First-principles data

With PBEsol, we obtain for BiNiSe [P213, #198] a Voigt-Reuss-Hill Poisson ratio ν_VRH of 0.299, a longitudinal acoustic velocity (polycrystalline average) of 4.021 km/s, an isotropic aggregate VS of 2.152 km/s and a θD from elastic constants of 266.4 K.

With PBE+D3(BJ), we obtain for hexagonal Na3Sb [P63/mmc, #194] a computed Eg of 0.48 eV. In the lab, it shows a band gap of 1.1 eV (α).

Calculations on Heusler GeLiPd2 with PBEsol (remark: without LO-TO splitting) yield a highest-frequency Γ mode without LO–TO splitting of 405 cm^-1.

With PBEsol, we obtain for rutile-type O2Si a bulk modulus K of 292 GPa. Measurements on it find a bulk modulus of 305 GPa (stishovite).

Calculations on Ga2Ti [P6/mmm, #191] with PBEsol (remark: without LO-TO splitting) yield a highest-frequency Γ mode without LO–TO splitting of 237 cm^-1.

With PBE+D3(BJ), we obtain for wurtzite BeSe a conduction-band effective mass of 0.39 m₀.

With PET-OMAD-S (machine-learned potential), we obtain for YZn [R-3m, #166] a Voigt–Reuss–Hill shear modulus of 30.31 GPa, a Hill-averaged Young's modulus of 77.69 GPa, an elastic stiffness c11 of 83.12 GPa, an elastic stiffness c12 of 47.38 GPa, an elastic stiffness c44 of 43.18 GPa and a highest Gamma-point phonon wavenumber of the calculated cell of 148.7 cm^-1.

With GW (G0W0@PBE), we obtain for half-Heusler NiSbY (at p = 3 GPa) a computed Eg^dir of 1.647 eV.